Computed values

Task: estimate the r2SCAN+rVV10 result for the etch step (*O)SiF3 + HCl(g) + H2O(g) → *OH + H2O(g) + SiClF3(g) (HCl breaking the last Si-O back bond, with H2O as the proton's relay; once the site has reacted with 2 HF) on (101) surface of α-cristobalite SiO$_{2}$ with a single-silanol density of 4.9 nm⁻² (periodic slab with a lateral area of 1.63 nm²) (remark: not checked against measurements; a proton is already shared or passed in the adsorbed state).
Answer: energy change on co-adsorbing the two unreacted molecules (negative means bound) -1.26 eV